Formula	Space group	System	Theory	Result
AlB2-type zirconium diboride	P6/mmm, No. 191	substitutional Ce on the Zr site, substituted fraction x = 1/8	HSE	mean density of states in a window of roughly ±0.4 eV centred on EF 0.143 states/eV per atom
LaB2C	R-3m, No. 166	-	HSE	mean density of states in a window of roughly ±0.4 eV centred on EF 0.226 states/eV per atom
ordered WGe0.75Si1.25	Amm2, No. 38	-	SCAN+rVV10	mean density of states in a window of roughly ±0.4 eV centred on EF 0.142 states/eV per atom
U2SbN2	I4/mmm, No. 139	neutral H at an interstitial site, periodic cell with 25 atoms	r²SCAN	mean density of states in a window of roughly ±0.4 eV centred on EF 0.732 states/eV per atom; spin polarization ratio near the Fermi energy 92.25 %; net μ_spin per cell 14 μB; largest local spin magnetic moment μ_spin 1.612 μB